First-principles data

DFT (PBEsol) run on K2NiF4-type Ba2ZrO4, point defect W(Zr), 1 in 5 (remark: doubtful: the moment doesn't fit the electron count, so bands are partly filled on this k-mesh) finished: net spin magnetic moment per cell = 1.778 Bohr magnetons, maximum local spin moment = 0.683 Bohr magnetons
optB88-vdW run on trigonal Ru2Co3Ni5 in P3m1 finished: D(E) averaged from about 0.4 eV below to about 0.4 eV above E_F = 1.318 states/eV per atom, spin polarisation near the Fermi level = -37.43 %, maximum local spin moment = 1.694 Bohr magnetons
HSE06 hybrid DFT run on rhombohedral Mn3Co3Si2 in R3m, (11-20) surface plane, 3.9 Å film (remark: doubtful) finished: spin polarisation near the Fermi level = 23.28 %
DFT (PBEsol) run on orthorhombic ordered Ge0.5Si0.5C in Ama2, (100) surface plane, 10.6 Å film (remark: doubtful: the cells may differ in a second way, such as a distortion that only some of them made, so their differences needn't come from the stated change) finished: surface energy = 0.1 J/m^2
r2SCAN+D3(BJ) run on trigonal ordered HfS0.75Se1.25 in P3m1, point defect P(Se) (site 4 of 5), 1 in 20 finished: a = 3.704 Å, cell length c = 24.19 Å, mean distance between the dopant and its 3 nearest neighbours = 2.538 Å, change in average atomic volume = -0.817 %
r2SCAN meta-GGA run on orthorhombic Rb2K2Cd2SnSi in Amm2 finished: orientationally averaged effective hole mass (harmonic average) = 0.895 mₑ, G_Hill = 7.82 GPa, Young's modulus (Voigt–Reuss–Hill average) = 20.12 GPa, formation energy referenced to the Amm2 phases of RbKCdSn and RbKCdSi = 0.408 meV atom⁻¹, Poisson's ratio (Hill) = 0.286, longitudinal acoustic velocity (polycrystalline average) = 2.755 km s⁻¹
HSE06 hybrid DFT run on rhombohedral Cs2InBiI6 in R3 (remark: doubtful) finished: V/N = 50 Å^3/atom
r2SCAN meta-GGA run on hexagonal IrZnIn2 in P63/mmc, neutral point defect Ir(In), 32-atom cell finished: mean outward displacement of first-shell atoms from the defect site = -0.102 Å, greatest distance moved by any host atom = 0.362 Å
r2SCAN meta-GGA run on monoclinic MgCdZnS3 in Cm, neutral point defect Va(Cd), 36-atom cell finished: mean outward displacement of first-shell atoms from the defect site = -0.020 Å, greatest distance moved by any host atom = 0.108 Å
DFT (PBEsol) run on Cu3InSe4 in I-42m, (100) surface, 8.4 Å film finished: surface energy = 0.7 J/m^2
mBEEF run on CoPtZn2 in Fm-3m finished: D(E) averaged from about 0.2 eV below to about 0.2 eV above E_F = 0.387 states/eV per atom, average band velocity magnitude at E_F = 5.701 10⁵ m/s
HSE06 hybrid DFT run on tetragonal TaPt in P4/mmm, (110) surface plane, 5.9 Å film finished: calculated energy band gap = 0.0 eV [observed: bulk TaPt (phase not stated): band gap = 0 eV (a metal, no gap)]